Simulation summary

Ba2SrSn3O9 in P4/mmm, Ga_Sn center (site 1 of 2), site fraction 1/6 / PBEsol (remark: doubtful: the moment doesn't fit the electron count, so bands are partly filled on this k-mesh) / total magnetization of the cell: 0.809 μ_B / maximum site-projected spin moment: 0.115 μ_B
AlS, Sn substituting for Al in a sheet, 1 in 18 / HSE06 (remark: doubtful) / total magnetization of the cell: 1 μ_B
GeIn3SbSe7 in P3m1, Ge_In⁰ center (site 2 of 3), cell size N_atoms = 36 / TPSS (remark: doubtful) / total magnetization of the cell: 0.985 μ_B
cubic aluminum nitride in F-43m, Se_N center, site fraction 1/16 / LDA (remark: doubtful) / total magnetization of the cell: 0.344 μ_B / maximum site-projected spin moment: 0.004 μ_B
MgSeO in R3, N substituting for O (site 2 of 2), 1 in 8 / LDA (remark: doubtful) / total magnetization of the cell: 0.000 μ_B / maximum site-projected spin moment: 0.000 μ_B
rutile hafnium oxide, N_O center, 12.5% N substitution / PBEsol / total magnetization of the cell: 1 μ_B
chromium oxybromide in Pmmn, v_Br⁰ center, cell size N_atoms = 24 / LDA / total magnetization of the cell: 25 μ_B / maximum site-projected spin moment: 3.491 μ_B
Mg2AsI in R3m, v_As⁰ center, cell size N_atoms = 28 / PBE+D3(BJ) (remark: doubtful: the moment doesn't fit the electron count, so bands are partly filled on this k-mesh) / total magnetization of the cell: 0.750 μ_B / maximum site-projected spin moment: 0.027 μ_B
Mn3O4 in I41/amd, Zn substituting for Mn (site 1 of 2), 16.7% Zn / PBE (remark: not the ground state) / total magnetization of the cell: 21 μ_B / maximum site-projected spin moment: 3.764 μ_B
InGa2As3 in P3m1, Sn_As center (site 5 of 6), site fraction 1/18 / PBE+D3(BJ) (remark: doubtful: the moment doesn't fit the electron count, so bands are partly filled on this k-mesh) / total magnetization of the cell: 0.691 μ_B / maximum site-projected spin moment: 0.076 μ_B
ordered In0.5Ga0.5Se in P63mc, P_Se center (next to 3 Ga), 6.25% P-doped, under -1.5% (0001) epitaxial strain / PBE+D3 (remark: doubtful: the moment doesn't fit the electron count, so bands are partly filled on this k-mesh) / total magnetization of the cell: 0.556 μ_B / maximum site-projected spin moment: 0.132 μ_B
MgZn2O3 in R3, Cu_Zn center (site 2 of 2), site fraction 1/8 / PBEsol / total magnetization of the cell: 0.998 μ_B / maximum site-projected spin moment: 0.590 μ_B
alpha-silicon nitride, Se_N center (site 3 of 4), site fraction 1/16 / PBE+D3(BJ) / total magnetization of the cell: 1 μ_B / maximum site-projected spin moment: 0.570 μ_B
Al2CTe in R3m, v_C⁰ center, cell size N_atoms = 28 / PBEsol (remark: doubtful: the moment doesn't fit the electron count, so bands are partly filled on this k-mesh) / total magnetization of the cell: 0.659 μ_B / maximum site-projected spin moment: 0.032 μ_B
15R-zinc sulfide in R3m, Ga_Zn center (site 3 of 5), 5% Ga substitution / PBE (remark: doubtful: the moment doesn't fit the electron count, so bands are partly filled on this k-mesh) / total magnetization of the cell: 0.630 μ_B / maximum site-projected spin moment: 0.198 μ_B
ordered GaP0.4As0.6 in Cm, As_Ga⁰ center (site 3 of 5), cell size N_atoms = 30 / LDA / total magnetization of the cell: 0.000 μ_B / maximum site-projected spin moment: 0.000 μ_B
MoSeTe in P-3m1, v_Se⁰ center, 24-atom supercell, +1.2% in-plane biaxial strain, (0001)-oriented in the ordered crystal's frame / rev-vdW-DF2 (remark: doubtful) / total magnetization of the cell: 0.119 μ_B / maximum site-projected spin moment: 0.034 μ_B
Mg3NH3 in Pm-3m, v_H⁰ center, cell size N_atoms = 56 / PBE (remark: doubtful: a missing or small moment may come from starting with too little spin, or none) / total magnetization of the cell: 0.000 μ_B / maximum site-projected spin moment: 0.000 μ_B
ordered Sn0.5Si0.5O2 in Cmmm, v_Sn⁰ center, 24-atom simulation cell, -1.5% equibiaxial strain parallel to (010), a {110} plane of the underlying tetragonal lattice / r2SCAN (remark: doubtful: the moment doesn't fit the electron count, so bands are partly filled on this k-mesh) / total magnetization of the cell: 2.44 μ_B / maximum site-projected spin moment: 0.683 μ_B
WMo3S4Te4 in Pm, In_Mo center (site 3 of 3), site fraction 1/6 / rev-vdW-DF2 (remark: doubtful) / total magnetization of the cell: 0.083 μ_B / maximum site-projected spin moment: 0.023 μ_B
2H-silicon carbide, Sb_Si center, 25% Sb-doped, under -0.75% (0001) epitaxial strain / LDA (remark: doubtful) / total magnetization of the cell: 0.000 μ_B / maximum site-projected spin moment: 0.000 μ_B
In3GaTeSe3 in P3m1, Bi_Te center, site fraction 1/4 / PBE+D3(BJ) (remark: doubtful: the moment doesn't fit the electron count, so bands are partly filled on this k-mesh) / total magnetization of the cell: 0.668 μ_B / maximum site-projected spin moment: 0.181 μ_B
loellingite iron diarsenide, Ar_i⁰ center, cell size N_atoms = 24 / PBEsol / total magnetization of the cell: 1.969 μ_B / maximum site-projected spin moment: 0.580 μ_B
Zn2SSe in R3m, neutral Zn vacancy (next to 4 S), 32-atom cell / PBEsol (remark: doubtful: the moment doesn't fit the electron count, so bands are partly filled on this k-mesh) / total magnetization of the cell: 0.874 μ_B / maximum site-projected spin moment: 0.090 μ_B
ordered Sn0.2Si0.8C in I-4m2, v_C⁰ center (site 1 of 3), cell size N_atoms = 50 / PBE+D3(BJ) / total magnetization of the cell: 2 μ_B / maximum site-projected spin moment: 0.122 μ_B
zinc tin nitride in R3m, Cu_Zn center, site fraction 1/7 / PBEsol (remark: doubtful: the moment doesn't fit the electron count, so bands are partly filled on this k-mesh) / total magnetization of the cell: 0.699 μ_B / maximum site-projected spin moment: 0.255 μ_B
NaV3O8 in P21/m, neutral O vacancy (site 1 of 8), 48-atom cell / PBEsol / total magnetization of the cell: 1.995 μ_B / maximum site-projected spin moment: 0.251 μ_B
Li8TiO6 in P63cm, neutral Li vacancy (5-fold site), 30-atom cell / PBEsol (remark: doubtful: the moment doesn't fit the electron count, so bands are partly filled on this k-mesh) / total magnetization of the cell: 0.805 μ_B / maximum site-projected spin moment: 0.295 μ_B
TaNbO5 in Pmc21, Hf substituting for Ta, 1 in 4 / PBEsol (remark: doubtful) / total magnetization of the cell: 1.006 μ_B
BST50 in Cm, N_O center (site 4 of 4), 16.7% N substitution / PBE / total magnetization of the cell: 1 μ_B
ZnV2O6 in C2, neutral H interstitial, 36-atom cell / vdW-DF2 / total magnetization of the cell: 1 μ_B / maximum site-projected spin moment: 0.912 μ_B
ordered In0.5Ga0.5Te in P-6m2, Pb_In center, site fraction 1/8 / PBE+D3(BJ) (remark: doubtful: the moment doesn't fit the electron count, so bands are partly filled on this k-mesh) / total magnetization of the cell: 0.556 μ_B / maximum site-projected spin moment: 0.050 μ_B